| Formula | Symmetry | Functional | Mass density [g/cm³] | Mean nearest-neighbour (NN) spacing [angstrom] | Unit cell dimension a [angstrom] | b-axis length [angstrom] | c [angstrom] | In-site bond length averaged over the 12 nearest neighbours [angstrom] |
|---|---|---|---|---|---|---|---|---|
| Sn₂NiPd₄In | No. 38 | PBEsol | 10.72 | 2.678 | 4.243 | 7.326 | 8.341 | 2.881 |